PBE0-D3(BJ)//ωB97X-D3(BJ) gives the gas-phase reaction TiI4 + N2H4 → Ti(NH2NH)I3 + HI (remark: the same calculation in ωB97M-V missed its lab check on activation energies) a TS enthalpy at 298 K relative to separated reactants (singlet pathway, step 1 of 2) of -33.6 kJ mol⁻¹. PW6B95-D3(BJ)//ωB97X-D3(BJ) predicts that the gas-phase addition pathway from MoOCl4 + BH3 to MoH(BH2O)Cl4 (remark: not checked against measurements; one step's saddle wasn't found in DFT) has a TS enthalpy at 298 K relative to separated reactants (singlet pathway, step 1 of 2) of 0.7 kJ mol⁻¹.